ordered Mg0.75Zn0.25Se (Amm2), +1% (010) biaxial strain by r²SCAN+D4 => relative permittivity εr (electronic contribution, averaged over directions) 4.516, long-wavelength refractive index n∞ averaged over polarisation directions 2.125
Cs2TaOCl5 (I4mm) by DFT (LDA) => relative permittivity εr (electronic contribution, averaged over directions) 2.935, long-wavelength refractive index n∞ averaged over polarisation directions 1.713, double refraction (ne − no) -0.058
matlockite-type BaFCl (P4/nmm), strained +3.6% in shear between [001] and [110] by DFT (LDA) => relative permittivity εr (electronic contribution, averaged over directions) 3.029, long-wavelength refractive index n∞ averaged over polarisation directions 1.740 [experimental value: unstrained BaFCl (tetragonal, P4/nmm): refractive index 1.64 (single value)]
Ba2CdH6 (P-3m1) by DFT-PBEsol (remark: doubtful) => relative permittivity εr (electronic contribution, averaged over directions) 6.180, long-wavelength refractive index n∞ averaged over polarisation directions 2.486
ZnBeSe2 (I-42d) by DFT (LDA) => relative permittivity εr (electronic contribution, averaged over directions) 6.757, long-wavelength refractive index n∞ averaged over polarisation directions 2.599, double refraction (ne − no) -0.036
PbB2ZrO6 (R-3) by DFT-r2SCAN => relative permittivity εr (electronic contribution, averaged over directions) 3.958, long-wavelength refractive index n∞ averaged over polarisation directions 1.989, double refraction (ne − no) -0.101
AuSiAs (R3m) by DFT-PBEsol (remark: doubtful) => relative permittivity εr (electronic contribution, averaged over directions) 13.61, long-wavelength refractive index n∞ averaged over polarisation directions 3.689
SrIBr (Pnma) by DFT-PBEsol => relative permittivity εr (electronic contribution, averaged over directions) 4.406, long-wavelength refractive index n∞ averaged over polarisation directions 2.099
Sc3Y2GaN6 (P-6m2) by GAM => relative permittivity εr (electronic contribution, averaged over directions) 7.295, long-wavelength refractive index n∞ averaged over polarisation directions 2.701
ordered Hf0.5Zr0.5SiO4 (I-4m2) by r²SCAN+D3(BJ)-ATM => relative permittivity εr (electronic contribution, averaged over directions) 3.790, long-wavelength refractive index n∞ averaged over polarisation directions 1.947, double refraction (ne − no) 0.051
ordered AlP0.2As0.2Sb0.6 (Imm2) by DFT-r2SCAN (remark: doubtful) => relative permittivity εr (electronic contribution, averaged over directions) 9.410, long-wavelength refractive index n∞ averaged over polarisation directions 3.068
Bi2VSbO8 (I-4), under an applied pressure of 10 GPa by r²SCAN+D3(BJ)-ATM => relative permittivity εr (electronic contribution, averaged over directions) 6.075, long-wavelength refractive index n∞ averaged over polarisation directions 2.465, double refraction (ne − no) -0.097
Cs2GeCl2Br2 (I4/mmm) by DFT-r2SCAN (remark: doubtful: two programs disagree under PBEsol) => relative permittivity εr (electronic contribution, averaged over directions) 3.873, long-wavelength refractive index n∞ averaged over polarisation directions 1.968
CsNO3 (Pmmn) by HLE16 => relative permittivity εr (electronic contribution, averaged over directions) 2.096, long-wavelength refractive index n∞ averaged over polarisation directions 1.448 [experimental value: CsNO3 (hexagonal, P31): refractive index 1.55]
Cs2ZrBrCl5 (Cm) by DFT-r2SCAN => relative permittivity εr (electronic contribution, averaged over directions) 2.964, long-wavelength refractive index n∞ averaged over polarisation directions 1.722
ordered Al0.5In0.5N (P-4m2), +3% [100] uniaxial strain by PBEsol+D4 (remark: doubtful) => relative permittivity εr (electronic contribution, averaged over directions) 6.330, long-wavelength refractive index n∞ averaged over polarisation directions 2.516
ordered MgAg2SiSe0.5S3.5 (Pm) by DFT-PBEsol => relative permittivity εr (electronic contribution, averaged over directions) 6.256, long-wavelength refractive index n∞ averaged over polarisation directions 2.501
ordered Mg0.5Cd0.5S (P-4m2) by r²SCAN+D4 => relative permittivity εr (electronic contribution, averaged over directions) 4.519, long-wavelength refractive index n∞ averaged over polarisation directions 2.126, double refraction (ne − no) -0.009
BAl3N3P (Amm2) by DFT-PBEsol (remark: doubtful) => relative permittivity εr (electronic contribution, averaged over directions) 6.274, long-wavelength refractive index n∞ averaged over polarisation directions 2.505
CsGaF4 (P4/mmm) by DFT-r2SCAN => relative permittivity εr (electronic contribution, averaged over directions) 2.266, long-wavelength refractive index n∞ averaged over polarisation directions 1.505, double refraction (ne − no) -0.014
Na3H2F (P-3m1) by DFT-PBEsol => relative permittivity εr (electronic contribution, averaged over directions) 2.708, long-wavelength refractive index n∞ averaged over polarisation directions 1.646, double refraction (ne − no) -0.055
BaZrO3 (I4/mcm) by r²SCAN+D3(BJ)-ATM => relative permittivity εr (electronic contribution, averaged over directions) 4.484, long-wavelength refractive index n∞ averaged over polarisation directions 2.118, double refraction (ne − no) 0.002 [experimental value: BaZrO3 (Pm-3m): electronic permittivity 4]
Y2AsPSe8 (C2) by r²SCAN+D3(BJ) (remark: doubtful) => relative permittivity εr (electronic contribution, averaged over directions) 9.163, long-wavelength refractive index n∞ averaged over polarisation directions 3.027
NaLi3H4Se4 (C2) by r²SCAN+D3(BJ) => relative permittivity εr (electronic contribution, averaged over directions) 3.147, long-wavelength refractive index n∞ averaged over polarisation directions 1.774